DFT results

Q: What does r2SCAN-L give for MgLaCu2 in Fm-3m (+3.6% (111) biaxial strain)?
A: The density of states within about 0.2 eV of the Fermi energy is 0.734 states/eV per atom, the average band velocity magnitude at EF is 4.013 10⁵ m/s and the average in-plane stress (tensile positive) is 2.553 GPa.

Q: What does AM05 give for Hf2Ti2O in P4/mmm (same cell size and shape as Hf2Zr2O)?
A: The density of states within about 0.2 eV of the Fermi energy is 0.882 states/eV per atom.

Q: What does HISS give for Hf2NbZn in P4/mmm (remark: doubtful: it relaxed to a cell whose proportions differ from the given one's by over 8%)?
A: The density of states within about 0.2 eV of the Fermi energy is 0.762 states/eV per atom and the average band velocity magnitude at EF is 4.769 10⁵ m/s.

Task: estimate the PBEsol result for Ta3Ge2Si4 in C222.
Answer: density of states within about 0.2 eV of the Fermi energy 0.369 states/eV per atom, arithmetic mean of the Voigt and Reuss shear moduli 140.1 GPa, E_VRH 336.0 GPa, Poisson's ratio (Hill) 0.199, longitudinal sound velocity vl (polycrystalline) 6.113 km/s and polycrystalline transverse sound velocity 3.747 km/s

Task: estimate the revTPSS result for Sr3InO in Pm-3m (+1% (001) biaxial strain).
Answer: density of states within about 0.2 eV of the Fermi energy 0.914 states/eV per atom, total energy per atom referenced to zero strain 0.300 meV/atom and average in-plane stress (tensile positive) 0.302 GPa

Q: What does AM05 give for Nb3Pd2 in I4/mmm (-3% biaxial strain in the (001) plane)?
A: The density of states within about 0.2 eV of the Fermi energy is 0.740 states/eV per atom.

Task: estimate the PBEsol+SOC result for Pd7Cu in Fm-3m.
Answer: density of states within about 0.2 eV of the Fermi energy 1.514 states/eV per atom

Task: estimate the PBEsol result for W6SiAs in Pm-3.
Answer: density of states within about 0.2 eV of the Fermi energy 0.490 states/eV per atom, arithmetic mean of the Voigt and Reuss shear moduli 114.9 GPa, E_VRH 303.6 GPa, single-crystal elastic constant C11 475.8 GPa, single-crystal elastic constant C12 187.1 GPa and single-crystal elastic constant C44 98.54 GPa